DFT results

crystal & system & functional & remark & min E_seg vs. substitutional solute in bulk Mo (E_seg < 0: segregation favored) [eV] \\
\hline
Co at the coincidence interface of Mo(110) with Ti-terminated TiN(111) & one solute atom per 0.98 nm², matched at 14:13 surface cells, rotated by 0.8°, TiN strained by 0.2% and -2.7% & PBEsol & not checked against measurements; an idealized interface, with no sites tried inside the TiN & -0.36 \\